Task: estimate the r²SCAN result for Pd3S8 (No. 148).
Answer: volume 18.3 Å³ per atom